Computed values

low-density non-crystalline InGaZnO4 (mass density 5.53 g/cm³), nearest metal to an H on metal at an O vacancy holding one H (charge +1); LAK ΔSCF on r2SCAN geometries (remark: not checked against measurements; a learned potential made the glass; without the cell's charged background, about 0.2 eV higher per unit of positive charge; some sites include a lasting rearrangement of the glass); ΔE_B(Zn 2p) relative to the Zn average in the defect-free film (minimum of 4 Zn sites) 0.44 eV; Zn 2p core-level binding energy shift relative to the Zn average in the defect-free film (maximum over 4 sites where the atom is Zn) 0.81 eV
amorphous In-Ga-Zn-O (In:Ga:Zn = 5:1:6), nearest metal to an H on metal at an O vacancy holding one H (charge +1); HSE06 ΔSCF on r2SCAN geometries (remark: not checked against measurements; a learned potential made the glass; without the cell's charged background, about 0.2 eV higher per unit of positive charge; some sites include a lasting rearrangement of the glass); site-averaged Zn 2p CLS (4 Zn sites, site BE minus mean Zn BE in the defect-free film) 0.22 eV; ΔE_B(Zn 2p) relative to the Zn average in the defect-free film (minimum of 4 Zn sites) 0.05 eV; Zn 2p core-level binding energy shift relative to the Zn average in the defect-free film (maximum over 4 sites where the atom is Zn) 0.37 eV
amorphous In-Ga-Zn-O (In:Ga:Zn = 2:2:1), Zn atom (neighbours O at 1.98, 1.99, 2.01, 2.06 and 2.27 Å; nearest metal Ga at 2.72 Å), defect-free, melt-quenched sample 4; r2SCAN ΔSCF (remark: not checked against measurements; a learned potential made the glass); Zn 2p binding energy relative to the average for zinc in the defect-free film -0.30 eV
amorphous In-Ga-Zn-O (In:Ga:Zn = 2:1:3), Zn atom (neighbours O at 1.92 and 1.92 Å; H at 1.55 Å; nearest metal Zn at 2.90 Å; 1.55 Å from the defect) at an O vacancy holding two H (charge 0; as two H on metals; the missing O was bonded to 1 In and 2 Zn; nearest metals Zn at 2.2 Å, In at 2.2 Å, Zn at 2.4 Å, In at 2.9 Å and Zn at 3.2 Å); HSE06 ΔSCF on r2SCAN geometries (remark: not checked against measurements; a learned potential made the glass); Zn 2p binding energy relative to the average for zinc in the defect-free film 1.04 eV
amorphous In-Ga-Zn-O (In:Ga:Zn = 3:1:2), Zn atom (neighbours O at 1.95, 1.95, 1.98 and 2.10 Å; nearest metal Ga at 2.98 Å), defect-free, melt-quenched sample 3; HSE06 ΔSCF on r2SCAN geometries (remark: not checked against measurements; a learned potential made the glass); Zn 2p binding energy relative to the average for zinc in the defect-free film -0.09 eV
amorphous indium-zinc oxide (2:1 In:Zn), Zn atom (neighbours O at 1.91, 1.91 and 1.93 Å; H at 1.66 Å; nearest metal In at 2.87 Å; 1.66 Å from the defect) at interstitial H (charge -1; as H on metal; nearest metals Zn at 1.7 Å, In at 2.0 Å, Zn at 2.7 Å, In at 2.8 Å and In at 3.2 Å); LAK ΔSCF on r2SCAN geometries (remark: not checked against measurements; a learned potential made the glass; usually not the lowest form at this charge; without the cell's charged background, about 0.2 eV higher per unit of positive charge); Zn 2p binding energy relative to the average for zinc in the defect-free film -0.35 eV
amorphous In-Ga-Zn oxide (In:Ga:Zn = 1:2:1), Zn atom (with a share of the trapped electrons; neighbours O at 1.94, 1.96 and 2.12 Å; nearest metal In at 2.57 Å; 2.65 Å from the defect) at interstitial H (charge -1; as a hydroxyl; nearest metals Ga at 2.5 Å, Ga at 2.6 Å, Zn at 2.6 Å, In at 2.8 Å and Ga at 2.8 Å); LAK ΔSCF on r2SCAN geometries (remark: not checked against measurements; a learned potential made the glass; it may ionize in a larger cell; metals trap two of the electrons, and in HSE06 such forms are almost never as stable as charge +1; without the cell's charged background, about 0.2 eV higher per unit of positive charge); Zn 2p binding energy relative to the average for zinc in the defect-free film -0.66 eV
zincite (zinc oxide), vacancy–Li defect pair (V_{O}–Li_{Zn}), charge -1, atom: Zn with 3 O at 2.02 Å and 2 Zn at 2.67 to 2.68 Å, 1.7 Å from the defect; PBEsol ΔSCF on r2SCAN geometries (remark: such values missed their lab check, which had only other elements); binding-energy shift of the Zn 2p photoemission peak from its position in the defect-free material -0.09 eV
amorphous gallium-zinc oxide (1:5 Ga:Zn), Zn atom (neighbours O at 1.89, 1.95 and 1.99 Å; H at 1.66 Å; nearest metal Zn at 3.10 Å; 1.66 Å from the defect) at an O vacancy holding two H (charge 0; as two H on metals; the missing O was bonded to 4 Zn; nearest metals Zn at 1.7 Å, Zn at 1.8 Å, Zn at 2.8 Å, Zn at 2.9 Å and Zn at 3.7 Å); HSE06 ΔSCF on r2SCAN geometries (remark: not checked against measurements; a learned potential made the glass); Zn 2p binding energy relative to the average for zinc in the defect-free film -0.15 eV
amorphous In-Ga-Zn-O (In:Ga:Zn = 1:1:2), Zn atom (neighbours O at 1.86, 1.90 and 1.96 Å; nearest metal Zn at 2.72 Å; 2.11 Å from the defect) at an O vacancy (charge +2; the missing O was bonded to 2 In and 2 Zn; nearest metals Zn at 2.1 Å, In at 2.1 Å, In at 2.5 Å, Zn at 2.7 Å and Zn at 3.3 Å); HSE06 ΔSCF on r2SCAN geometries (remark: not checked against measurements; a learned potential made the glass; without the cell's charged background, about 0.2 eV higher per unit of positive charge); Zn 2p binding energy relative to the average for zinc in the defect-free film 1.03 eV
amorphous In-Ga-Zn oxide (In:Ga:Zn = 1:1:4), metal atom (of those within 4 Å) whose 1s level changes most at interstitial H (charge +1); LAK ΔSCF on r2SCAN geometries (remark: not checked against measurements; a learned potential made the glass; without the cell's charged background, about 0.2 eV higher per unit of positive charge; some sites include a lasting rearrangement of the glass); site-averaged Zn 2p CLS (8 Zn sites, site BE minus mean Zn BE in the defect-free film) 0.09 eV; ΔE_B(Zn 2p) relative to the Zn average in the defect-free film (minimum of 8 Zn sites) -0.57 eV; Zn 2p core-level binding energy shift relative to the Zn average in the defect-free film (maximum over 8 sites where the atom is Zn) 0.83 eV
amorphous In-Ga-Zn-O (In:Ga:Zn = 2:1:2), Zn atom (with a share of the trapped electrons; neighbours O at 1.92, 1.97 and 2.08 Å; nearest metal Zn at 2.41 Å; 2.92 Å from the defect) at an O vacancy holding one H (charge -1; as H on metal; the missing O was bonded to 2 In and 2 Zn; nearest metals In at 2.2 Å, In at 2.2 Å, Zn at 2.5 Å, Zn at 2.9 Å and Zn at 3.0 Å); r2SCAN ΔSCF (remark: not checked against measurements; a learned potential made the glass; it may ionize in a larger cell; metals trap two of the electrons, and in HSE06 such forms are almost never as stable as charge +1; includes a lasting rearrangement of the glass; without the cell's charged background, about 0.2 eV higher per unit of positive charge); Zn 2p binding energy relative to the average for zinc in the defect-free film -0.39 eV